Calculated properties

HSE06 run on γ-indium(II) selenide (R3m), Sn-for-Se substitution, 3a site, CN = 3 (In), d_avg = 2.65 Å finished: distance between Sn and its nearest neighbor In in the 0 charge state = 2.73 Å, Sn off-site displacement, q = 0 = 0.08 Å, distance between Sn and its nearest neighbor In in the -1 charge state = 2.75 Å, Sn off-site displacement, q = -1 = 0.42 Å, distance between Sn and its nearest neighbor In in the -2 charge state = 2.77 Å, Sn off-site displacement, q = -2 = 0.66 Å
HSE06 run on ZB indium monoarsenide, Sn-for-As substitution finished: distance between Sn and its nearest neighbor In in the +1 charge state = 2.72 Å, Sn off-site displacement, q = +1 = 0.02 Å, distance between Sn and its nearest neighbor In in the 0 charge state = 2.69 Å, Sn off-site displacement, q = 0 = 0.01 Å, distance between Sn and its nearest neighbor In in the -1 charge state = 2.69 Å, Sn off-site displacement, q = -1 = 0.03 Å